First-principles data

GaAl₅Sb₄As₂ (Pm, #6) by PET-MAD-S 1.6 (machine-learned potential) => longitudinal speed of sound in a polycrystal 4.770 km/s, transverse speed of sound in a polycrystal 2.720 km/s, elastic Debye temperature 299.7 K
HfGeSn₂O₈ (I4̄m2, #119) by r²SCAN => mean electron effective mass 0.21 electron masses